Calculated properties

diamond cubic elemental silicon (#227), C interstitial next to a C interstitial, charge -1, spin 1/2, about Cs symmetry, nucleus: Si with 4 Si at 2.32 to 2.36 Å, 3.14 Å from the atom with the most spin, mean of 2 alike by DD-PBE0 on HSE06 geometries -> site spin magnetisation (Voronoi-cell integration) 0.035 electrons